Relaxed structures from a DFT study of S on O's site next to interstitial H in HfO2 (P21/c)

They can include metastable forms and reference structures, such as a clean host or a free molecule. Learned potentials proposed many of the starting structures, and made any amorphous part.

A periodic cell (HHf48O95S, charge -1), relaxed in HSE06:
145
Lattice="-4.2489 10.3633 -5.2169 4.2489 10.3633 5.2169 11.0918 -5.1816 -5.2374" pbc="T T T"
Hf 7.78 5.427 -9.005
O 6.161 6.51 -7.95
O 6.658 3.85 -7.745
O 6.655 9.03 -7.736
O 8.444 0.885 -7.053
O 3.38 6.027 -7.039
O 8.456 5.982 -7.026
O 8.467 11.226 -7.033
Hf 5.113 4.961 -6.768
Hf 5.087 10.138 -6.756
Hf 7.32 7.535 -6.351
Hf 7.299 2.398 -6.336
Hf 2.227 7.493 -6.297
O 9.035 3.447 -6.054
O -0.948 8.335 -6.123
O 9.037 8.621 -6.081
O 9.001 -1.71 -6.045
O 3.913 3.473 -6.028
O 3.927 8.617 -6.035
O 5.775 1.258 -5.36
O 10.841 1.292 -5.357
O 10.838 6.434 -5.357
O 10.869 11.618 -5.369
O 10.756 -3.879 -5.325
O 0.679 6.364 -5.303
O 5.745 6.428 -5.343
O 0.669 11.596 -5.312
O 5.724 11.615 -5.346
O 6.221 3.918 -5.117
O 1.195 9.08 -5.09
O 6.228 9.095 -5.129
O 8.04 12.07 -4.461
O 8.054 1.736 -4.428
O 2.964 6.877 -4.406
O 8.043 6.901 -4.44
O 2.952 12.092 -4.404
Hf 4.65 2.78 -4.163
Hf 9.771 2.817 -4.156
Hf 9.762 7.98 -4.164
O -2.345 12.363 -4.156
Hf 9.753 13.173 -4.162
Hf 9.768 -2.387 -4.144
Hf -0.443 7.951 -4.141
Hf 4.667 7.984 -4.138
Hf -0.507 13.175 -4.108
Hf 4.665 13.168 -4.139
Hf 6.9 0.22 -3.728
Hf 11.988 0.239 -3.713
Hf 1.764 5.367 -3.69
Hf 6.869 5.399 -3.708
Hf 11.984 5.396 -3.704
Hf 1.785 10.582 -3.67
Hf 6.877 10.574 -3.729
Hf 11.962 10.586 -3.734
Hf 6.867 15.76 -3.711
O -1.592 9.506 -3.463
O 8.606 -0.845 -3.436
O 3.483 4.281 -3.417
O 8.584 4.323 -3.432
O 3.507 9.498 -3.41
O 8.588 9.476 -3.441
O 3.488 14.675 -3.428
O 8.58 14.668 -3.431
O 10.4 11.701 -2.755
O 5.301 1.295 -2.714
O 10.414 1.342 -2.74
H 2.156 2.122 -2.737
O 0.197 6.528 -2.719
O 5.304 6.509 -2.726
O 10.399 6.525 -2.739
O 0.193 11.691 -2.718
O 5.31 11.688 -2.723
O 5.297 16.856 -2.718
O 5.886 -1.403 -2.53
O 5.794 3.828 -2.506
O 0.581 3.925 -2.516
O 10.881 3.853 -2.521
O 0.696 9.031 -2.5
O 5.802 9.023 -2.498
O 10.89 9.035 -2.517
O 0.664 14.189 -2.505
O 5.792 14.2 -2.512
O 7.646 11.253 -1.901
O 7.603 0.853 -1.806
O 2.499 6.027 -1.794
O 12.684 6.027 -1.796
O 7.607 6.061 -1.808
O 2.512 11.228 -1.788
O 2.462 16.324 -1.779
Hf 4.44 -0.319 -1.483
Hf -0.946 5.008 -1.525
Hf 4.23 4.953 -1.527
Hf 9.328 4.977 -1.54
Hf -0.892 10.143 -1.536
Hf 4.246 10.152 -1.505
Hf 9.33 10.153 -1.546
Hf -0.888 15.348 -1.534
Hf 4.224 15.304 -1.524
Hf 6.447 2.379 -1.079
Hf 11.548 2.382 -1.11
Hf 1.252 2.528 -1.095
Hf 1.336 7.564 -1.089
Hf 6.434 7.571 -1.074
Hf 11.545 7.561 -1.098
Hf 1.318 12.735 -1.084
Hf 6.461 12.714 -1.104
Hf 1.376 17.921 -1.107
S 2.165 0.326 -1.037
O 3.052 3.444 -0.791
O 8.164 3.459 -0.817
O 13.243 3.462 -0.834
O 3.064 8.638 -0.818
O 8.146 8.661 -0.789
O 3.055 13.795 -0.813
O 4.875 6.44 -0.119
O 9.967 6.444 -0.119
O 4.895 11.644 -0.087
O 5.357 3.924 0.101
O 10.466 3.931 0.093
O 0.19 3.999 0.103
O 0.242 9.119 0.105
O 5.364 9.148 0.122
O 10.455 9.116 0.097
O 5.379 14.245 0.118
O 0.232 14.287 0.103
O 0.182 19.432 0.117
O 7.347 11.9 0.613
O 2.048 6.937 0.808
O 7.169 6.92 0.829
O 12.265 6.932 0.811
O 2.035 12.103 0.81
O 2.052 17.302 0.823
Hf 3.795 7.999 1.086
Hf 8.888 8 1.093
Hf 3.772 13.167 1.093
Hf 6.002 5.379 1.52
Hf 6.03 10.671 1.604
O 2.671 4.429 1.766
O 2.585 9.491 1.8
O 2.577 14.696 1.783
O 7.761 9.535 1.87
O 4.459 6.5 2.491
O 4.27 11.673 2.491
O 4.867 8.956 2.676
Hf 3.365 10.161 3.699

A periodic cell (HHf48O95S, net moment 1 μB), relaxed in HSE06:
145
Lattice="-4.2489 10.3633 -5.2169 4.2489 10.3633 5.2169 11.0918 -5.1816 -5.2374" pbc="T T T"
Hf 7.753 5.436 -8.969
O 6.15 6.515 -7.941
O 6.66 3.856 -7.752
O 6.644 9.035 -7.719
O 8.434 0.88 -7.05
O 3.376 6.01 -7.038
O 8.445 5.992 -7.015
O 8.467 11.239 -7.018
Hf 5.104 4.955 -6.762
Hf 5.082 10.148 -6.746
Hf 7.289 2.4 -6.333
Hf 2.236 7.485 -6.303
Hf 7.308 7.548 -6.333
O 9.032 3.446 -6.069
O -1.02 8.431 -6.113
O 9.032 8.622 -6.068
O 9.012 -1.713 -6.045
O 3.908 3.453 -6.023
O 3.935 8.609 -6.044
O 5.743 1.261 -5.352
O 10.835 1.297 -5.358
O 10.84 6.438 -5.358
O 10.863 11.628 -5.363
O 10.764 -3.871 -5.325
O 0.659 6.387 -5.316
O 5.741 6.426 -5.34
O 0.662 11.588 -5.324
O 5.735 11.62 -5.344
O 6.216 3.918 -5.122
O 1.194 9.069 -5.107
O 6.225 9.105 -5.118
O 8.046 1.739 -4.435
O 2.965 6.868 -4.417
O 8.036 6.912 -4.425
O 2.945 12.091 -4.41
O 8.043 12.095 -4.436
Hf 9.77 2.818 -4.163
Hf 9.762 7.982 -4.161
O -2.34 12.334 -4.185
Hf 9.768 13.184 -4.17
Hf 9.735 -2.38 -4.122
Hf 4.644 2.787 -4.148
Hf -0.458 7.969 -4.148
Hf 4.668 7.981 -4.142
Hf -0.502 13.188 -4.1
Hf 4.66 13.164 -4.143
Hf 6.896 0.223 -3.739
Hf 11.976 0.25 -3.687
Hf 1.754 5.383 -3.691
Hf 6.87 5.395 -3.713
Hf 11.987 5.398 -3.714
Hf 1.771 10.585 -3.685
Hf 6.879 10.58 -3.718
Hf 11.959 10.585 -3.733
Hf 6.868 15.75 -3.714
O -1.603 9.54 -3.485
O 8.603 -0.833 -3.436
O 3.459 4.275 -3.399
O 8.591 4.322 -3.442
O 3.49 9.493 -3.43
O 8.597 9.498 -3.444
O 3.485 14.673 -3.432
O 8.591 14.674 -3.434
O 10.398 11.708 -2.751
O 5.299 1.292 -2.722
O 10.409 1.353 -2.732
O 0.183 6.532 -2.725
O 5.303 6.502 -2.728
O 10.413 6.522 -2.742
O 0.184 11.697 -2.723
O 5.307 11.689 -2.734
O 5.3 16.849 -2.727
O 5.899 -1.417 -2.55
O 5.779 3.825 -2.512
O 0.604 3.916 -2.495
O 10.898 3.857 -2.524
O 0.678 9.034 -2.513
O 5.793 9.017 -2.508
O 10.897 9.033 -2.527
O 0.662 14.196 -2.507
O 5.791 14.195 -2.508
H 2.495 1.906 -2.33
O 7.59 0.846 -1.806
O 2.494 6.049 -1.805
O 7.607 6.039 -1.816
O 12.723 6.05 -1.818
O 2.499 11.225 -1.807
O 7.615 11.226 -1.834
O 2.474 16.346 -1.793
Hf 4.48 -0.334 -1.509
Hf -0.957 5.023 -1.527
Hf 4.216 4.96 -1.528
Hf 9.334 4.968 -1.547
Hf 4.223 10.142 -1.541
Hf 9.332 10.149 -1.547
Hf -0.9 10.153 -1.539
Hf -0.894 15.343 -1.525
Hf 4.222 15.31 -1.531
S 2.231 0.448 -1.225
Hf 6.446 2.381 -1.082
Hf 11.554 2.394 -1.099
Hf 6.441 7.546 -1.099
Hf 1.32 7.571 -1.097
Hf 11.552 7.562 -1.111
Hf 1.318 12.737 -1.091
Hf 6.439 12.723 -1.098
Hf 1.36 17.907 -1.108
Hf 1.193 2.591 -1.003
O 8.168 3.452 -0.825
O 13.269 3.478 -0.838
O 3.055 8.634 -0.818
O 8.157 8.634 -0.821
O 3.052 13.798 -0.823
O 3.007 3.503 -0.744
O 4.869 6.434 -0.122
O 9.979 6.436 -0.134
O 4.873 11.605 -0.126
O 5.348 3.916 0.099
O 10.468 3.928 0.092
O 0.162 4.017 0.141
O 0.24 9.123 0.098
O 5.365 9.101 0.097
O 10.464 9.117 0.079
O 0.234 14.293 0.1
O 5.361 14.253 0.119
O 0.229 19.471 0.093
O 2.037 6.936 0.812
O 7.173 6.906 0.806
O 12.257 6.931 0.809
O 7.219 12.004 0.755
O 2.046 12.1 0.801
O 2.052 17.297 0.816
Hf 3.774 7.971 1.079
Hf 8.903 7.975 1.063
Hf 3.768 13.172 1.083
Hf 6.005 5.379 1.513
Hf 5.995 10.531 1.478
O 2.643 4.408 1.798
O 2.615 9.51 1.788
O 7.782 9.516 1.81
O 2.587 14.699 1.784
O 4.449 6.494 2.49
O 4.405 11.71 2.461
O 4.885 8.955 2.663
Hf 3.38 10.173 3.679

A periodic cell (HHf48O95S, charge +2, net moment 1 μB), relaxed in HSE06:
145
Lattice="-4.2489 10.3633 -5.2169 4.2489 10.3633 5.2169 11.0918 -5.1816 -5.2374" pbc="T T T"
Hf 7.713 5.396 -8.946
O 6.152 6.528 -7.962
O 6.655 3.857 -7.746
O 6.649 9.044 -7.743
O 8.449 6.076 -7.061
O 8.474 11.218 -7.079
O 8.491 0.885 -7.043
O 3.357 6.046 -7.015
Hf 5.088 4.981 -6.764
Hf 5.089 10.143 -6.75
Hf 7.305 2.392 -6.329
Hf 2.19 7.55 -6.298
Hf 7.293 7.591 -6.328
O 9.013 -1.715 -6.057
O 9.03 8.655 -6.056
O 3.898 3.484 -6.015
O 9.023 3.47 -6.042
O -1.201 8.621 -6.032
O 3.91 8.621 -6.02
O 10.816 -3.958 -5.358
O 10.852 11.615 -5.362
O 5.723 1.28 -5.342
O 10.773 1.296 -5.324
O 0.624 6.421 -5.336
O 5.742 6.457 -5.348
O 10.845 6.452 -5.349
O 0.634 11.591 -5.322
O 5.731 11.617 -5.339
O 6.225 3.948 -5.146
O 1.105 9.088 -5.103
O 6.22 9.113 -5.126
O 8.008 1.747 -4.408
O 8.061 6.926 -4.447
O -2.204 12.117 -4.438
O 2.937 12.089 -4.408
O 8.048 12.074 -4.442
O 2.91 6.899 -4.333
Hf 4.662 2.82 -4.171
Hf 9.777 8.012 -4.158
Hf 9.759 13.165 -4.157
Hf 9.716 -2.376 -4.138
Hf 9.731 2.789 -4.119
Hf -0.476 7.997 -4.14
Hf 4.65 7.988 -4.147
Hf -0.442 13.126 -4.095
Hf 4.67 13.166 -4.139
Hf 1.729 5.342 -3.768
Hf 6.928 5.414 -3.758
Hf 6.854 0.217 -3.708
Hf 11.97 0.183 -3.74
Hf 11.971 5.422 -3.693
Hf 1.766 10.575 -3.699
Hf 6.876 10.578 -3.709
Hf 11.992 10.582 -3.72
Hf 6.868 15.752 -3.704
O 8.575 -0.864 -3.424
O 8.617 4.35 -3.443
O 3.515 4.395 -3.359
O -1.653 9.517 -3.431
O 3.482 9.508 -3.434
O 8.592 9.498 -3.425
O 3.488 14.684 -3.435
O 8.589 14.674 -3.429
O 5.272 1.335 -2.714
O 10.403 1.322 -2.729
O 5.326 6.496 -2.736
O 10.41 6.534 -2.732
O 0.3 6.558 -2.716
O 0.179 11.719 -2.719
O 5.303 11.686 -2.725
O 10.428 11.706 -2.741
O 5.306 16.876 -2.723
O 5.894 3.786 -2.555
O 5.79 -1.348 -2.499
O 0.686 3.829 -2.509
O 10.897 3.844 -2.511
O 5.783 9.016 -2.518
O 10.912 9.043 -2.524
O 0.623 9.1 -2.506
O 0.677 14.214 -2.513
O 5.786 14.199 -2.506
O 7.606 0.833 -1.809
O 2.488 0.853 -1.795
O 7.592 6.031 -1.812
O 12.717 6.045 -1.822
O 2.481 11.215 -1.796
O 7.619 11.238 -1.814
O 2.492 16.407 -1.81
Hf 4.542 4.961 -1.561
Hf 4.226 -0.258 -1.53
H 3.58 2.339 -1.468
Hf -0.903 4.982 -1.515
Hf 9.338 4.97 -1.528
Hf -0.96 10.202 -1.526
Hf 4.217 10.153 -1.544
Hf 9.348 10.165 -1.547
Hf -0.895 15.339 -1.544
Hf 4.214 15.331 -1.549
Hf 1.201 2.321 -1.092
Hf 6.493 2.326 -1.083
Hf 11.547 2.36 -1.113
Hf 6.492 7.595 -1.094
Hf 11.542 7.566 -1.106
Hf 6.445 12.732 -1.1
Hf 1.325 12.751 -1.085
Hf 1.316 17.92 -1.093
O 3.264 3.142 -1.026
Hf 1.176 7.766 -1.043
S 2.257 5.557 -0.945
O 3.036 8.586 -0.866
O 8.178 3.44 -0.826
O 13.268 3.438 -0.839
O 8.185 8.653 -0.815
O 3.056 13.813 -0.816
O 9.974 6.442 -0.125
O 4.941 6.451 -0.132
O 4.874 11.627 -0.114
O 0.182 3.868 0.115
O 5.372 3.917 0.094
O 10.473 3.926 0.1
O 0.203 9.143 0.128
O 5.348 9.125 0.087
O 10.477 9.123 0.095
O 0.252 14.297 0.101
O 5.359 14.294 0.097
O 0.235 19.462 0.095
O 7.197 6.929 0.808
O 12.27 6.903 0.783
O 2.051 12.108 0.816
O 7.175 12.121 0.819
O 2.071 17.274 0.801
O 2.013 7.02 0.872
Hf 3.822 8.012 1.072
Hf 8.921 7.984 1.079
Hf 3.769 13.16 1.07
Hf 6.03 5.411 1.523
Hf 6.022 10.584 1.515
O 2.621 4.292 1.751
O 2.617 9.51 1.767
O 7.734 9.501 1.791
O 2.651 14.713 1.795
O 4.437 6.525 2.467
O 4.427 11.692 2.505
O 4.921 9.029 2.697
Hf 3.327 10.116 3.678

A periodic cell (HHf48O95S, charge +3), relaxed in HSE06:
145
Lattice="-4.2489 10.3633 -5.2169 4.2489 10.3633 5.2169 11.0918 -5.1816 -5.2374" pbc="T T T"
Hf 7.709 5.39 -8.945
O 6.153 6.526 -7.957
O 6.657 3.856 -7.739
O 6.641 9.04 -7.72
O 8.515 11.291 -7.155
O 8.456 6.085 -7.063
O 8.52 0.897 -7.046
O 3.365 6.058 -7.025
Hf 5.088 4.982 -6.76
Hf 5.066 10.141 -6.726
Hf 7.313 2.39 -6.327
Hf 2.189 7.55 -6.303
Hf 7.297 7.584 -6.309
O 9.007 -1.721 -6.056
O 3.879 3.522 -5.973
O 9.039 3.467 -6.035
O -1.203 8.635 -6.029
O 3.904 8.619 -6.01
O 9.012 8.693 -6.028
O 10.807 -3.978 -5.356
O 10.863 11.609 -5.36
O 5.723 1.295 -5.333
O 10.844 1.295 -5.298
O 0.618 6.422 -5.346
O 10.849 6.44 -5.348
O 5.748 6.455 -5.342
O 0.632 11.604 -5.324
O 5.736 11.615 -5.332
O 6.23 3.946 -5.14
O 1.106 9.094 -5.109
O 6.214 9.109 -5.115
O 8.069 12.04 -4.462
O 8.028 1.729 -4.416
O 8.075 6.917 -4.449
O -2.203 12.1 -4.444
O 2.943 12.086 -4.412
O 2.907 6.894 -4.333
Hf 4.668 2.833 -4.16
Hf -0.477 8.003 -4.155
Hf 9.784 8.016 -4.151
Hf 9.69 -2.404 -4.134
Hf 9.737 2.784 -4.12
Hf 4.647 7.983 -4.141
Hf -0.448 13.123 -4.09
Hf 4.675 13.161 -4.139
Hf 9.762 13.159 -4.15
Hf 1.712 5.335 -3.802
Hf 6.939 5.412 -3.76
Hf 11.9 0.103 -3.676
Hf 6.857 0.215 -3.708
Hf 11.974 5.406 -3.698
Hf 1.771 10.583 -3.709
Hf 6.882 10.571 -3.703
Hf 12.005 10.577 -3.717
Hf 6.864 15.741 -3.699
O 8.576 -0.876 -3.413
O 8.623 4.341 -3.443
O -1.658 9.508 -3.425
O 3.478 9.502 -3.43
O 8.59 9.483 -3.401
O 8.578 14.647 -3.404
O 3.49 14.678 -3.434
O 3.482 4.43 -3.281
O 5.279 1.343 -2.714
O 10.394 1.308 -2.717
O 5.337 6.497 -2.737
O 10.42 6.523 -2.737
O 0.354 6.554 -2.708
O 0.182 11.718 -2.72
O 5.307 11.68 -2.723
O 10.447 11.699 -2.736
O 5.308 16.871 -2.725
O 5.894 3.794 -2.551
O 5.793 -1.346 -2.5
O 10.9 3.832 -2.515
O 0.735 3.877 -2.461
O 5.783 9.017 -2.51
O 10.92 9.04 -2.524
O 0.618 9.104 -2.524
O 0.67 14.222 -2.512
O 5.786 14.194 -2.504
O 7.599 0.831 -1.805
O 2.502 0.88 -1.801
O 7.602 6.029 -1.815
O 12.735 6.043 -1.849
O 2.484 11.213 -1.804
O 7.636 11.257 -1.816
O 2.497 16.406 -1.812
Hf 4.564 4.971 -1.552
Hf 4.219 10.161 -1.553
Hf 4.21 15.326 -1.554
Hf 4.233 -0.246 -1.532
H 3.536 2.396 -1.478
Hf -0.899 4.969 -1.496
Hf 9.343 4.963 -1.528
Hf -0.966 10.206 -1.529
Hf 9.359 10.169 -1.541
Hf -0.89 15.341 -1.543
Hf 1.19 2.316 -1.08
Hf 6.493 2.33 -1.081
Hf 11.548 2.362 -1.105
Hf 6.518 7.596 -1.105
Hf 11.54 7.553 -1.117
Hf 1.177 7.784 -1.108
Hf 1.324 12.746 -1.086
Hf 6.451 12.734 -1.1
Hf 1.323 17.917 -1.088
O 3.235 3.188 -1.002
O 3.04 8.573 -0.861
O 8.18 3.44 -0.824
O 13.254 3.458 -0.807
O 8.195 8.662 -0.808
O 3.049 13.81 -0.81
S 2.319 5.614 -0.635
O 9.972 6.439 -0.129
O 4.963 6.466 -0.138
O 4.886 11.627 -0.115
O 0.156 3.838 0.135
O 5.374 3.921 0.099
O 10.476 3.919 0.1
O 0.239 9.11 0.12
O 5.366 9.136 0.092
O 10.487 9.124 0.093
O 0.262 14.287 0.105
O 5.346 14.286 0.095
O 0.237 19.448 0.096
O 2.247 6.714 0.628
O 7.202 6.936 0.81
O 12.269 6.875 0.764
O 2.073 12.071 0.802
O 7.182 12.143 0.826
O 2.089 17.258 0.793
Hf 3.913 8.043 1.069
Hf 8.929 7.986 1.082
Hf 3.766 13.151 1.069
Hf 6.044 5.412 1.524
Hf 6.045 10.609 1.522
O 2.582 4.245 1.799
O 2.579 9.392 1.78
O 7.741 9.511 1.792
O 2.671 14.702 1.813
O 4.453 6.541 2.462
O 4.426 11.702 2.505
O 4.939 9.048 2.698
Hf 3.325 10.098 3.681

A periodic cell (HHf48O95S, charge +2, net moment 1 μB), relaxed in HSE06:
145
Lattice="-4.2489 10.3633 -5.2169 4.2489 10.3633 5.2169 11.0918 -5.1816 -5.2374" pbc="T T T"
Hf 7.719 5.393 -8.943
O 6.158 6.525 -7.959
O 6.661 3.854 -7.743
O 6.655 9.04 -7.74
O 8.455 6.073 -7.058
O 8.48 11.214 -7.076
O 8.497 0.882 -7.04
O 3.363 6.043 -7.013
Hf 5.094 4.978 -6.761
Hf 5.095 10.14 -6.747
Hf 7.311 2.388 -6.326
Hf 2.196 7.547 -6.295
Hf 7.299 7.588 -6.325
O 9.019 -1.719 -6.054
O 9.035 8.652 -6.053
O 3.903 3.48 -6.012
O 9.029 3.466 -6.039
O -1.196 8.618 -6.029
O 3.916 8.618 -6.017
O 10.822 -3.961 -5.355
O 10.858 11.612 -5.359
O 5.729 1.277 -5.339
O 10.779 1.293 -5.321
O 0.629 6.418 -5.334
O 10.851 6.449 -5.347
O 5.748 6.453 -5.345
O 0.64 11.588 -5.319
O 5.737 11.614 -5.336
O 6.23 3.945 -5.143
O 1.111 9.084 -5.101
O 6.226 9.109 -5.123
O 8.014 1.744 -4.405
O 8.067 6.922 -4.444
O -2.198 12.114 -4.435
O 2.943 12.086 -4.405
O 8.054 12.071 -4.439
O 2.916 6.896 -4.33
Hf 4.668 2.817 -4.168
Hf 9.783 8.008 -4.155
Hf 9.765 13.162 -4.154
Hf 9.722 -2.38 -4.135
Hf 9.737 2.786 -4.116
Hf -0.47 7.994 -4.137
Hf 4.656 7.985 -4.144
Hf -0.436 13.122 -4.092
Hf 4.676 13.163 -4.136
Hf 1.735 5.339 -3.766
Hf 6.934 5.411 -3.755
Hf 6.86 0.214 -3.705
Hf 11.976 0.18 -3.737
Hf 11.976 5.419 -3.69
Hf 1.772 10.571 -3.696
Hf 6.882 10.575 -3.706
Hf 11.998 10.579 -3.718
Hf 6.874 15.749 -3.701
O 8.581 -0.867 -3.422
O 8.623 4.346 -3.44
O 3.521 4.392 -3.356
O -1.647 9.514 -3.428
O 3.488 9.505 -3.431
O 8.598 9.495 -3.422
O 3.493 14.68 -3.432
O 8.595 14.67 -3.426
O 5.278 1.331 -2.711
O 10.409 1.318 -2.726
O 5.332 6.492 -2.734
O 10.416 6.53 -2.729
O 0.306 6.555 -2.713
O 0.185 11.716 -2.716
O 5.309 11.683 -2.722
O 10.434 11.703 -2.739
O 5.312 16.872 -2.72
O 5.9 3.782 -2.552
O 5.796 -1.351 -2.496
O 0.692 3.826 -2.506
O 10.903 3.84 -2.508
O 5.789 9.013 -2.515
O 10.918 9.04 -2.521
O 0.629 9.097 -2.503
O 0.683 14.211 -2.51
O 5.791 14.196 -2.503
O 2.493 0.849 -1.793
O 7.611 0.83 -1.806
O 7.598 6.028 -1.809
O 12.723 6.042 -1.819
O 2.487 11.212 -1.793
O 7.625 11.235 -1.811
O 2.497 16.403 -1.807
Hf 4.547 4.957 -1.558
Hf 4.232 -0.262 -1.528
H 3.586 2.335 -1.465
Hf -0.897 4.979 -1.512
Hf 9.344 4.966 -1.526
Hf -0.954 10.198 -1.524
Hf 4.223 10.15 -1.541
Hf 9.354 10.162 -1.544
Hf -0.889 15.336 -1.541
Hf 4.22 15.328 -1.546
Hf 1.207 2.318 -1.089
Hf 6.499 2.323 -1.08
Hf 11.553 2.356 -1.111
Hf 6.498 7.592 -1.092
Hf 11.548 7.562 -1.104
Hf 1.331 12.748 -1.082
Hf 6.45 12.728 -1.097
Hf 1.321 17.916 -1.09
O 3.27 3.139 -1.024
Hf 1.182 7.762 -1.04
S 2.263 5.553 -0.943
O 3.042 8.582 -0.863
O 8.184 3.437 -0.823
O 13.274 3.434 -0.836
O 8.191 8.65 -0.812
O 3.062 13.809 -0.813
O 4.947 6.448 -0.129
O 9.979 6.438 -0.122
O 4.88 11.624 -0.112
O 0.188 3.865 0.118
O 5.377 3.914 0.097
O 10.479 3.922 0.102
O 0.209 9.14 0.13
O 5.354 9.122 0.09
O 10.483 9.12 0.098
O 0.258 14.294 0.104
O 5.365 14.29 0.1
O 0.241 19.458 0.098
O 7.203 6.926 0.811
O 12.276 6.9 0.786
O 2.057 12.105 0.819
O 7.181 12.117 0.822
O 2.077 17.27 0.804
O 2.019 7.016 0.875
Hf 3.828 8.008 1.075
Hf 8.927 7.981 1.082
Hf 3.775 13.156 1.073
Hf 6.036 5.408 1.526
Hf 6.027 10.581 1.518
O 2.627 4.289 1.754
O 2.622 9.507 1.77
O 7.74 9.498 1.794
O 2.657 14.71 1.798
O 4.443 6.522 2.47
O 4.433 11.689 2.507
O 4.927 9.025 2.7
Hf 3.332 10.112 3.681

A periodic cell (HHf48O95S, charge +1), relaxed in HSE06:
145
Lattice="-4.2489 10.3633 -5.2169 4.2489 10.3633 5.2169 11.0918 -5.1816 -5.2374" pbc="T T T"
Hf 7.725 5.4 -8.943
O 6.159 6.528 -7.964
O 6.657 9.041 -7.752
O 6.662 3.854 -7.747
O 8.45 6.063 -7.053
O 8.484 0.872 -7.034
O 3.361 6.035 -7.01
O 8.452 11.168 -7.031
Hf 5.095 4.974 -6.764
Hf 5.105 10.142 -6.755
Hf 7.312 2.384 -6.329
Hf 2.194 7.542 -6.289
Hf 7.295 7.587 -6.334
O 9.028 -1.712 -6.056
O 9.044 8.626 -6.075
O 3.924 3.447 -6.05
O 9.025 3.464 -6.042
O -1.198 8.613 -6.034
O 3.915 8.623 -6.018
O 10.829 -3.941 -5.357
O 10.842 6.46 -5.35
O 10.846 11.616 -5.36
O 5.738 1.262 -5.346
O 10.769 1.298 -5.32
O 0.626 6.421 -5.331
O 5.743 6.451 -5.347
O 0.639 11.587 -5.319
O 5.735 11.615 -5.334
O 6.233 3.944 -5.147
O 1.109 9.085 -5.095
O 6.226 9.109 -5.126
O 8.009 1.752 -4.4
O 8.057 6.925 -4.441
O -2.2 12.131 -4.428
O 2.941 12.083 -4.401
O 8.041 12.091 -4.427
O 2.918 6.898 -4.343
Hf 4.674 2.806 -4.177
Hf 9.777 8.003 -4.16
Hf 9.765 13.165 -4.158
Hf 9.745 -2.358 -4.145
Hf 9.74 2.793 -4.113
Hf -0.471 7.985 -4.128
Hf 4.653 7.985 -4.145
Hf -0.437 13.13 -4.096
Hf 4.673 13.168 -4.133
Hf 12.013 0.245 -3.763
Hf 6.864 0.215 -3.704
Hf 1.762 5.336 -3.726
Hf 6.923 5.408 -3.748
Hf 11.974 5.425 -3.686
Hf 1.767 10.567 -3.687
Hf 6.877 10.58 -3.708
Hf 11.991 10.581 -3.716
Hf 6.879 15.758 -3.705
O 8.583 -0.86 -3.425
O 3.566 4.368 -3.433
O 8.619 4.351 -3.436
O -1.64 9.523 -3.43
O 3.482 9.497 -3.418
O 8.597 9.503 -3.437
O 3.49 14.682 -3.43
O 8.605 14.689 -3.444
O 5.279 1.326 -2.712
O 10.403 1.327 -2.722
O 5.33 6.495 -2.73
O 10.411 6.537 -2.727
O 0.221 6.556 -2.728
O 0.183 11.716 -2.718
O 5.304 11.687 -2.718
O 10.421 11.708 -2.74
O 5.313 16.873 -2.719
O 0.618 3.757 -2.557
O 5.796 -1.352 -2.493
O 5.903 3.78 -2.55
O 10.898 3.85 -2.5
O 5.786 9.014 -2.514
O 10.908 9.041 -2.52
O 0.637 9.087 -2.484
O 0.68 14.206 -2.511
O 5.793 14.2 -2.506
O 2.49 0.842 -1.789
O 7.614 0.833 -1.805
O 7.596 6.033 -1.805
O 12.711 6.041 -1.797
O 2.485 11.213 -1.785
O 7.613 11.221 -1.811
O 2.493 16.403 -1.804
Hf 4.519 4.96 -1.558
Hf 4.227 -0.267 -1.525
H 3.606 2.316 -1.452
Hf -0.876 4.991 -1.537
Hf 9.341 4.973 -1.523
Hf 4.222 10.145 -1.527
Hf -0.948 10.191 -1.519
Hf 9.346 10.159 -1.546
Hf -0.895 15.337 -1.54
Hf 4.225 15.33 -1.536
S 2.249 5.585 -1.216
Hf 1.21 2.333 -1.106
Hf 6.496 2.326 -1.081
Hf 11.555 2.357 -1.117
Hf 6.479 7.59 -1.078
Hf 11.555 7.574 -1.096
Hf 6.446 12.731 -1.094
Hf 1.326 12.751 -1.081
Hf 1.316 17.917 -1.09
O 3.277 3.127 -1.037
Hf 1.198 7.746 -0.996
O 13.284 3.42 -0.857
O 8.183 3.44 -0.82
O 3.034 8.6 -0.828
O 8.185 8.646 -0.813
O 3.057 13.812 -0.82
O 4.937 6.444 -0.115
O 9.986 6.441 -0.118
O 4.871 11.619 -0.11
O 0.217 3.896 0.097
O 5.374 3.914 0.096
O 10.478 3.926 0.104
O 5.348 9.116 0.094
O 10.479 9.118 0.101
O 0.184 9.167 0.14
O 0.245 14.302 0.1
O 5.37 14.281 0.098
O 0.239 19.471 0.099
O 7.206 6.919 0.813
O 12.281 6.92 0.798
O 2.032 12.127 0.827
O 7.181 12.1 0.814
O 2.054 17.288 0.809
O 1.912 7.154 1.022
Hf 3.759 7.994 1.095
Hf 8.925 7.981 1.084
Hf 3.772 13.155 1.068
Hf 6.027 5.41 1.527
Hf 6.015 10.567 1.516
O 2.653 4.339 1.71
O 7.737 9.491 1.797
O 2.652 9.589 1.765
O 2.629 14.713 1.78
O 4.431 6.512 2.481
O 4.436 11.664 2.507
O 4.917 9.011 2.705
Hf 3.336 10.128 3.682
